Computed values

compound & space group & system & theory & remark & κ$_{lat}$(300 K) at a defect concentration of 1×10²¹ cm⁻³ [W/m·K] \\
\hline
4H-silicon carbide & P6$_{3}$mc & Zn at the C position (Zn$_{\mathrm{C}}$), 4H polytype, C(h) site, q = -1, 1 unpaired electron, no phonon-carrier scattering, directionally averaged & HSE06 (partly with r²SCAN force constants) + T-matrix and Boltzmann transport & the same calculation in r2SCAN missed its lab check on dopants that give free carriers; the defect's scattering is probably a little low; leaves out scattering by the defect's spin or reorientation; rough, as it's largely extrapolated to long waves; rough, as its electronic state depends on the k-points & 31.8 \\